Simulation summary

crystal; symmetry; theory; density of states N(E) averaged over approximately EF ± 0.4 eV [states/eV per atom]
Ba2GaSn6; Fm-3m; r2SCAN+SOC; 0.456
MoRuCoSi3; R3m; DFT (PBEsol); 0.374
Ta2NbW5; P-4m2; r2SCAN+SOC; 0.528
La2Ir3AgGa4; P-4m2; r2SCAN+SOC; 0.653